[HSE06] regular Zr-O bonding site near the all-amorphous interface of ZrO2 on SiO2, 2.1 Å into the amorphous ZrO2 from interface 1, total charge 0, reaction: Zr-O + H2 → Zr-H + H-O (remark: one path at one site in one model; not checked against measurements): forward energy barrier = 2.16 eV, back-reaction barrier, Eb,rev = 0.34 eV, energy difference between final and initial states, E_f − Ei = 1.83 eV
[harmonic transition-state theory on RPBE//rev-vdW-DF2] the reaction cyclo[CH(SiCl)CHCHCHCH]* → cyclo[CH(Si)CHCHCHCH]* + Cl* on Si-terminated PtSi(011) (axes b < a < c) (remark: only an estimate, as no saddle converged): log10 of the forward rate constant in s⁻¹ at 200 °C = 7.5, log10 of the forward rate constant in s⁻¹ at 300 °C = 8.4, log10 of the forward rate constant in s⁻¹ at 400 °C = 9.0, log10 of the site-normalized backward rate constant in s⁻¹ at unit coverages, 300 °C = 5.3
[HISS] V_O with added F near the a-HfO2/a-In2O3 interface, z = 6.5 Å into amorphous In2O3, with z = 0 at interface 1 (remark: one site in one model; a lower structure may be missing; not checked against measurements): energy change on passivation, atoms exchanged with F2 molecules, Fermi level at midgap of amorphous In2O3 (negative if exothermic) = -3.58 eV, ΔE_pass for HF → passivated defect + 1/2 H2, EF at midgap of a-In2O3 (negative = exothermic) = -0.54 eV
[rev-vdW-DF2] CH2CH adsorbate on the Si termination of hexagonal MoSi2(10-11): adsorbate net charge from Bader charge analysis = -0.91 e, ΔΦ (after minus before adsorption) at one adsorbate per 1.07 nm² = -0.35 eV, highest adsorbate normal-mode frequency (harmonic approximation) = 3095 cm-1
[r²SCAN+rVV10] cation–anion co-doped tetragonal Hf0.5Zr0.5O2 (P42/nmc) with Al on 3.12% of cation sites and F on 1.56% of anion sites, cell and ions relaxed to zero stress, single Zr16Hf15AlO63F SQS cell: ECN(O) = 3.2, average bond length of O = 2.128 Å, ECN(F) = 1.2, average bond length of F = 1.913 Å
[LAK on r²SCAN geometries] amorphous 1:2:1 indium-gallium-zinc oxide, In atom (neighbours O at 2.08, 2.14, 2.26 and 2.32 Å; H at 2.01 Å; nearest metal Ga at 2.96 Å; 2.01 Å from the defect) at an O vacancy holding one H (charge 0; as H on metal; the missing O was bonded to 1 In, 1 Ga and 1 Zn; nearest metals Ga at 1.8 Å, In at 2.1 Å, Zn at 2.5 Å, Ga at 2.9 Å and Zn at 3.1 Å) (remark: a learned potential made the glass; it may ionize in a larger cell; this form is never the stable one in HSE06): s-orbital spin population in the atom's PAW sphere = 0.070 electrons, p-projected spin density integrated over the atomic PAW sphere = 0.039 electrons, on-site d spin population (PAW sphere) = 0.007 electrons
[ωB97M-V//r²SCAN+rVV10] bulk solid HfF4 (C2/c), etch reaction HfF4(s) + 2 pyridine(g) → HfF4(py)2(g) (py = pyridine) (remark: only r2SCAN+rVV10 has a lab check's verdict): overall ΔE per removed atom = 0.48 eV
[PBEsol] YAlSi (Cmcm), r2SCAN structure, axes a < c < b: mean Fermi velocity vF = 6.81 ×10⁵ m/s
[rev-vdW-DF2] a 5-atom Ag cluster on bare Si(100), with buckled dimers (p(2×2)), lowest form found, unreacted with the surface (remark: the same calculation in r2SCAN+rVV10 missed its lab check): E_form per atom (vs. bulk metal) = 0.16 eV, cohesive energy per atom of the adsorbed cluster, including its bonding to the surface, vs. free atoms (positive = bound) = 2.61 eV, binding energy relative to separate adsorbed clusters of 3 and 2 atoms (positive if bound) = 0.67 eV
[PBE0-D3(BJ)/SMD//B3LYP-D4] aqueous-phase reaction with reactants H3PO4 + Si(OH)3(OAl(OH)2(H2O)) and products P(O)(OH)2(OAl(OH)2(H2O)) + Si(OH)4, 1 mol dm⁻³ in pure water, undissociated forms, no explicit solvent (remark: checked against only a few measurements): free energy of reaction ΔGr (T = 25 °C) = -22.6 kJ/mol
[RPBE ΔSCF on r²SCAN+rVV10 geometries] clean (111) surface of rhodium, B atom (bonded to 3 H, and to 3 Rh of the surface) of intact adsorbed BH3, at a coverage of 1.01/nm² (remark: not checked against measurements): B 1s binding energy shift relative to B bonded to 3 H in gas-phase BH3, with the work function of the adsorbate-free surface added = -4.06 eV
[PBEsol] Lu-doped monoclinic HfO2 (P21/c) with Lu on 6.25% of cation sites and charge-compensating vacancies on 1.56% of O sites, cell and ions relaxed to zero stress, single Hf30Lu2O63 SQS cell: mean static relative permittivity at constant strain = 17.9, lowest eigenvalue of the clamped static dielectric tensor = 14.9, intermediate principal static dielectric constant at constant strain = 18.6, highest principal static k value at fixed strain = 20.2